{"formula": "tetragonal SrTaNO2", "sg": "P4mm, No. 99", "xc": "RPA@r²SCAN", "E_f [eV per atom]": -2.57}